DFT results

zinc-blende CdTe (F-43m), (110) surface, 4.7 Å film
functional: revPBE+D3(BJ)
ionization potential: 5.32 eV
observed: ionisation energy = 5.79 eV (single crystal, (110) face, 1x1 surface)

CdHgS2 (P3m1), (11-20) surface, 8.4 Å film
functional: DFT-PBE
surface energy: 0.23 J/m²

MoSSe (P-3m1), sheet, 1 layer
functional: DFT-PBE
remark: doubtful
ionization potential: 6.04 eV

SnO (Pmn21), sheet, 4 layers
functional: DFT-r2SCAN
electron affinity: 3.27 eV
observed: SnO (P4/nmm): electron affinity = 3.8 eV (printed film about 4 nm thick, UPS)

epsilon-tantalum mononitride (No. 189), (101̄0) surface plane, 15.0 Å thick film
functional: DFT-PBEsol
density of states within about 0.2 eV of the Fermi level: 0.361 states/eV per atom

titanium molybdenum silicide (TiMoSi₂) (No. 31), (100) surface plane, 7.9 Å thick film
functional: PET-MAD-S 1.6 (machine-learned potential)
surface energy: 1.91 J/m²

ordered In₀.₂₅Al₀.₇₅As₀.₂₅Sb₀.₇₅ (No. 160)
functional: DFT (LDA)
calculated gap between filled and empty levels: 0.000 eV

strontium platinum germanide (SrPtGe₃) (No. 107), substitutional Ca impurity at the Sr site, dopant: Ca, 11.1%
functional: DFT-PBEsol
lattice constant a: 4.471 Å
lattice constant c: 10.11 Å
mean distance from the doped site to its 17 nearest neighbours: 3.385 Å
change in volume per atom: -0.320 %

indium gallium arsenide (In₅GaAs₆) (No. 8), (010) surface plane, 19.4 Å thick film
functional: DFT-PBE
ionization potential: 4.78 eV

B1 zirconium mononitride, substitutional B impurity at the N site, 1 of 16 replaced
functional: r²SCAN+rVV10
density of states within about 0.4 eV of the Fermi level: 0.309 states/eV per atom

ReMoS₃Se (No. 6), nanosheet, 2-layer slab
functional: rSCAN
density of states within about 0.2 eV of the Fermi level: 0.449 states/eV per atom

TaNbSb2 (Imm2), (100) surface, 7.3 Å film
functional: DFT-PBEsol
density of states at the Fermi level: 0.689 states/eV per atom

PtSnS₂Se₂ (No. 156), neutral Se on the Pt site, simulation box of 24 atoms
functional: PBE+D3(BJ)
mean outward shift of the defect site's first shell of neighbours: 0.138 Å
largest shift of a host atom: 0.167 Å

zinc(II) oxide, film with its surfaces parallel to the (101̄0) planes, with a thickness of about 11 Å
functional: WC
ionization potential: 5.99 eV

tetragonal germanium oxide, neutral Ge vacancy, simulation box of 24 atoms
functional: DFT-PBE
net spin moment of the cell: 3.9 μB
largest spin moment on one atom: 0.359 μB

Ga3AlAs4 (P-4m2), neutral Ga vacancy (site 1 of 2), under +1% of biaxial strain in the (001) plane, 32-atom cell, from the pure elements
functional: PET-OMAD-S (machine-learned potential)
formation energy: 3.23 eV

titanium molybdenum selenide (TiMoSe₄) (No. 51), nanosheet, 1L nanosheet
functional: PBE+D3(BJ)
cleavage energy: 0.56 J/m²

FeNiB (Ima2), (010) surface, 10.0 Å film
functional: vdW-DF-cx
density of states within about 0.2 eV of the Fermi level: 0.788 states/eV per atom
spin polarisation near the Fermi level: -45.55 %
largest spin moment on one atom: 2.794 μB

ordered Ga₀.₂Al₀.₈Sb (No. 44), (100) surface plane, 8.7 Å thick film
functional: DFT-PBEsol
mean distance to the nearest neighbour: 2.654 Å
distance between the film's outermost nuclei: 7.144 Å
shortest distance between two atoms: 2.629 Å

ordered Na₀.₅Li₀.₅YSe₂ (No. 12), neutral interstitial Y, 32-atom simulation cell, with respect to the elemental phases
functional: AM05
remark: doubtful: it includes the strain energy of another functional's geometry
formation energy: -0.09 eV

barium zinc tungstate (No. 225), neutral Zn vacancy, simulation box of 40 atoms
functional: DFT-PBEsol
remark: doubtful: the moment doesn't fit the electron count, so bands are partly filled on this k-mesh
net spin moment of the cell: 1.891 μB
largest spin moment on one atom: 0.141 μB

InGa3Se4 (P21/m)
functional: PBEsol+D3(BJ)
mean electron effective mass: 0.10 electron masses

ordered Ge₀.₅Si₀.₅O₂ (No. 65), (010) surface plane, 12.3 Å thick film
functional: MACE-MPA-0+D3(BJ) (machine-learned potential)
surface energy: 1.38 J/m²

ordered Cd₀.₅Hg₀.₅SbS₂Cl (No. 31)
functional: DFT-PBE
volume: 24.9 Å³ per atom

indium monosulfide, nanosheet
functional: MS2
ionization potential: 5.89 eV

ordered PbSe₀.₄Te₀.₆ (No. 12), (010) surface plane, 9.5 Å thick film
functional: revPBE
ionization potential: 4.36 eV

Zn4SeTe3 (P-4m2), neutral Zn vacancy (next to 4 Te), 32-atom cell, from the pure elements
functional: DFT (LDA)
remark: doubtful: it includes the strain energy of another functional's geometry
formation energy: 1.95 eV

ZrTiCN (No. 123), (110) surface plane, 9.0 Å thick film
functional: DFT (LDA)
density of states within about 0.2 eV of the Fermi level: 0.271 states/eV per atom

Ga5AlP2As4 (R3), neutral As vacancy (next to 1 Al and 3 Ga), 24-atom cell
functional: DFT (LDA)
calculated gap between filled and empty levels: 0.000 eV

cinnabar mercuric telluride, (101̄0) surface plane, 5.2 Å thick film
functional: DFT-PBEsol
ionization potential: 4.46 eV
observed: HgTe (F-43m): ionisation energy = 5.5 eV (photoelectric threshold)

In2GaPAs2 (Imm2), (100) surface, 8.4 Å film
functional: PW91
remark: doubtful: it includes the strain energy of another functional's geometry
surface energy: 0.49 J/m²

cubic potassium manganese trifluoride, substitutional Fe impurity at the Mn site, 1 of 8 replaced
functional: DFT-PBE
net spin moment of the cell: 1 μB
largest spin moment on one atom: 4.473 μB